First-principles data

MACE-MPA-0 (machine-learned potential) predicts that the point defect V_I⁰ in Sr₂CuO₂ClI [No. 107] (supercell size: 35 atoms, reference: pure elements) has a formation energy of 1.8 eV.
DFT-HSE06 predicts that the point defect Hᵢ⁰ in TiWMn₄ [No. 216] (supercell size: 24 atoms, reference: pure elements) (remark: doubtful: it includes the strain energy of another functional's geometry) has a formation energy of 0.2 eV.
MS-PBEl gives the point defect Nᵢ⁰ in SrIr₄Zn₈ [No. 12] (supercell size: 26 atoms, reference: pure elements) (remark: doubtful: it includes the strain energy of another functional's geometry) a formation energy of 2.0 eV.
SevenNet-0 (machine-learned potential) predicts that a neutral Ag vacancy (next to 2 Ag, 5 Al and 5 Zn) in Ag3Zn4Al4 [P-1] (33-atom cell, from the pure elements) has a formation energy of 0.5 eV.
DFT (LDA) gives a neutral N interstitial in InAl5N3P3 [P3m1] (48-atom cell, from the pure elements) (remark: doubtful: it includes the strain energy of another functional's geometry) a formation energy of -1.8 eV.
DFT-PBEsol gives a neutral Sn-on-Cu antisite (site 2 of 6) in NiCu11Sn4 [Pmm2] (32-atom cell, from the pure elements) (remark: doubtful) a formation energy of 1.2 eV.
HSE06+D3(BJ) predicts that the point defect Ta_Mo⁰ (site 2 of 2) in VMo₂TaS₈ [No. 156] (supercell size: 36 atoms, reference: pure elements) (remark: doubtful: it includes the strain energy of another functional's geometry) has a formation energy of -0.7 eV.
DFT-r2SCAN predicts that the point defect V_Cl⁰ in Cs₂TlMnCl₆ [No. 225] (supercell size: 40 atoms, reference: pure elements) has a formation energy of 1.1 eV.
PET-MAD-S 1.6 (machine-learned potential) gives the point defect Pdᵢ⁰ in Ba₂SrPd₉ [No. 12] (supercell size: 36 atoms, reference: pure elements) a formation energy of 1.9 eV.
DFT-HSE06 gives the point defect Cuᵢ⁰ in CuHg₂GaTe₄ [No. 82] (supercell size: 32 atoms, reference: pure elements) (remark: doubtful: it includes the strain energy of another functional's geometry) a formation energy of 1.5 eV.
optB88-vdW predicts that a neutral Mg-on-Ga antisite in Mg3Y3PdGa2 [P31m] (27-atom cell, from the pure elements) (remark: doubtful: it includes the strain energy of another functional's geometry) has a formation energy of 1.9 eV.
PET-OMat-S+D3(BJ) (machine-learned potential) gives the point defect V_N⁰ (site 2 of 3) in Ga₂AlN₃ [No. 115] (supercell size: 48 atoms, reference: pure elements) a formation energy of 3.7 eV.
DFT-HSE06 predicts that the point defect Ga_Se⁰ (site 4 of 7) in a sheet of ordered In₀.₇₅Ga₀.₂₅Te₀.₁₂₅Se₀.₈₇₅ (supercell size: 32 atoms, reference: pure elements) (remark: doubtful: it includes the strain energy of another functional's geometry) has a formation energy of 3.4 eV.
DFT (LDA) predicts that the point defect V_Ca⁰ in ordered RbSr₀.₅Ca₀.₅As [No. 115] (supercell size: 24 atoms, reference: pure elements) (remark: doubtful: it includes the strain energy of another functional's geometry) has a formation energy of 3.9 eV.
DFT (LDA) gives the point defect Pd_Ge⁰ (next to 3 Nb and 6 Pd) in NbPdGe [No. 189] (supercell size: 27 atoms, reference: pure elements) (remark: doubtful: it includes the strain energy of another functional's geometry) a formation energy of 1.1 eV.
r²SCAN+D3(BJ)-ATM gives a neutral Zn-on-Ca antisite in Ca2AgZn4Ge3 [P-4m2] (30-atom cell, from the pure elements) a formation energy of 3.1 eV.
DFT-PBEsol predicts that the point defect V_Cu⁰ in Sr₂CaCu₂ [No. 127] (supercell size: 30 atoms, reference: pure elements) has a formation energy of 0.3 eV.
DFT-HSE06 predicts that a neutral Al vacancy (12-fold site) in CoAl3 [Cmcm] (24-atom cell, Co-rich) (remark: doubtful: it includes the strain energy of another functional's geometry) has a formation energy of 0.6 eV.
DFT-HSE06 gives a neutral Pd vacancy (4-fold site) in Pd5S2 [P-1] (28-atom cell, S-rich) (remark: doubtful: it includes the strain energy of another functional's geometry) a formation energy of 0.2 eV.
r²SCAN+D3(BJ) predicts that a neutral Al vacancy in Ta2MoAlN2 [P4/nmm] (48-atom cell, from the pure elements) (remark: doubtful) has a formation energy of -0.3 eV.
PET-OMAD-S (machine-learned potential) gives the point defect V_Sb⁰ in Nb₂CSb [No. 166] (supercell size: 28 atoms, reference: pure elements) a formation energy of 1.7 eV.
PET-MAD-S 1.6 (machine-learned potential) gives the point defect Gaᵢ⁰ in Hf₂In₄Ga [No. 127] (supercell size: 28 atoms, reference: pure elements) a formation energy of 0.6 eV.
DFT-r2SCAN gives the point defect V_Pd⁰ (site 2 of 2) in Pd₃AuTe₈ [No. 12] (supercell size: 36 atoms, reference: pure elements) a formation energy of 1.5 eV.
DFT-r2SCAN predicts that a neutral Rh vacancy in YTi2Rh2 [I4/mmm] (25-atom cell, from the pure elements) has a formation energy of 3.7 eV.